Calculated properties

HSE gives Y₂NiIn in P4/mmm, No. 123 a calculated bandgap energy of 0.00 eV.